{"compound": "hydroxylated tetragonal SrTiO3(001), SrO-ended, with 3.3 OH that bridge two Sr and 3.3 lattice OH per nm²", "system": "band of the bend of OH bonded to two Sr and Ti (the lower in wavenumber of 2 such; 4 modes per cell), 1.2 nm² cell", "method": "r²SCAN+rVV10", "remark": "such values missed their lab check in r2SCAN+rVV10; the real surface's full reconstruction is left out", "intensity-weighted harmonic frequency ΣI_iω_i/ΣI_i [cm-1]": 1072, "ν̃_harm with H replaced by ²H [cm-1]": 767}
{"compound": "amorphous SiO₂ with 4.1 OH/nm²", "system": "band of the O-H stretch of hydrogen-bonded OH bonded to Si (the 2nd highest in wavenumber of 3 such; one mode per cell) at the reacting site before the step O-H* + O-SiMe2(NMe2)* → (O)2SiMe2* + HNMe2 (earlier: SiMe2(NMe2)2 binds at O-H and loses NMe2 as HNMe2), simulation cell of 1.5 nm²", "method": "rev-vdW-DF2", "remark": "such values missed their lab check in r2SCAN+rVV10; one small patch, and a learned potential made the glass", "harmonic vibrational frequency [cm-1]": 3303}
{"compound": "monoclinic Ga₂O₃", "system": "Oᵢ–Oᵢ, charge -2, Ci symmetry, local vibrational mode: the only one, mainly a stretch of O-O", "method": "r²SCAN", "remark": "its lab check passed, but had no case like this", "harmonic frequency [cm-1]": 1028, "harmonic vibrational wavenumber after ¹⁶O → ¹⁸O substitution of both defect O atoms [cm-1]": 970}
{"compound": "hydroxylated m-HfO₂(1̄11) surface (OH coverage: 2.3 nm⁻² terminal, 2.3 nm⁻² bridging)", "system": "band of the skeletal bend at C bonded to C and two O (mixed with the skeletal bend at Hf bonded to seven O; symmetric C-F stretch of CF bonded to C and two F; the higher in wavenumber of 2 such; one mode per cell) at the reacting site after the step OH* + CF3COOH → O2CCF3* + H2O, simulation cell of 1.3 nm²", "method": "r²SCAN+rVV10", "remark": "such values missed their lab check in r2SCAN+rVV10; the product may have lower forms", "harmonic vibrational frequency [cm-1]": 851, "ν̃_harm with H replaced by ²H [cm-1]": 851}
{"compound": "clean Si(111)-2×2 with adatoms", "system": "band of the antisymmetric deformation of SiH3 bonded to Si (2 modes per cell) at the reacting site after the step SiH4(g) → SiH3* + H* (at an adatom and the nearest rest atom (bare Si and bare Si)), simulation cell of 1.5 nm²", "method": "r²SCAN+rVV10", "remark": "the product may have lower forms", "intensity-weighted harmonic frequency ΣI_iω_i/ΣI_i [cm-1]": 933, "ν̃_harm with H replaced by ²H [cm-1]": 669}
{"compound": "gaseous NO2⁺", "system": "singlet, cation of: nitrogen dioxide", "method": "ωB97X-D3(BJ)", "ω_1 (harmonic, 4 modes in ascending order) [cm-1]": 669, "ω_2 (harmonic, 4 modes in ascending order) [cm-1]": 671, "ω_3 (harmonic, 4 modes in ascending order) [cm-1]": 1499, "ω_4 (harmonic, 4 modes in ascending order) [cm-1]": 2501}
{"compound": "β-Si₃N₄(0001) covered with NH₂ (6.0 nm⁻²) and NH (6.0 nm⁻²)", "system": "band of the rock of CH3 bonded to N (mixed with the Hf-N stretch of N bonded to two C and Hf; the 4th highest in wavenumber of 4 such; one mode per cell) at the reacting site after the step N-H* + HfCp(NMe2)3 → N-Hf(C5H5)(NMe2)2* + HNMe2, simulation cell of 1.5 nm²", "method": "GGA-PBEsol", "remark": "such values missed their lab check in r2SCAN+rVV10; the product may have lower forms; less sure, as it couples to atoms that were held", "harmonic vibrational frequency [cm-1]": 516}
{"compound": "wurtzite GaN", "space_group": "P63mc", "system": "Li on Ga's site next to interstitial H, charge -1, C3v symmetry, local vibrational mode: the 2nd highest of 6, a bend or wag of H across its bond to N, 2-fold degenerate", "method": "RPBE at r²SCAN's lattice", "harmonic frequency [cm-1]": 806}
{"compound": "hydroxyl-terminated α-Al₂O₃(0001) (15.3 μ-OH/nm²)", "system": "band of the antisymmetric C-H stretch of CH3 bonded to N (the lower in wavenumber of 2 such; 2 modes per cell) at the reacting site after the step O-H* + SiMe2(NMe2)2 → O-SiMe2(NMe2)* + HNMe2, simulation cell of 1.4 nm²", "method": "rev-vdW-DF2", "remark": "such values missed their lab check in r2SCAN+rVV10; the product may have lower forms", "intensity-weighted harmonic frequency ΣI_iω_i/ΣI_i [cm-1]": 2906}
{"compound": "4H-SiC", "space_group": "P63mc", "system": "Si on C's site next to vanadium (V, which isn't a vacancy) on Si's site, 4H polytype, charge +2, Cs symmetry, local vibrational mode: the highest of 5, mainly a stretch of C-Si", "method": "r²SCAN", "remark": "may lie within the host's longitudinal optical band", "harmonic frequency [cm-1]": 993, "wavenumber ν̃ in the harmonic approximation (Si-30 replacing Si-28 on the defect's Si site) [cm-1]": 985, "harmonic frequency with ¹³C replacing one ¹²C atom 1.77 Å from the defect's Si [cm-1]": 971}
{"compound": "sinoite (Si₂N₂O)", "system": "v_Si–O_N, charge -3, C1 symmetry, further mode above the host's phonon bands: the highest of 2, largest on an N with 2 Si as neighbours", "method": "r²SCAN", "harmonic frequency [cm-1]": 1281}
{"compound": "Ru(0001) (clean)", "system": "band of the wag of NH2 bonded to two Ru (one mode per cell) at the reacting site after the step NH3 → NH2* + H* (NH3 dissociates at a bond to H), simulation cell of 1.0 nm²", "method": "r²SCAN+rVV10", "remark": "such values missed their lab check in r2SCAN+rVV10; the product may have lower forms", "harmonic vibrational frequency [cm-1]": 724, "ν̃_harm with H replaced by ²H [cm-1]": 562}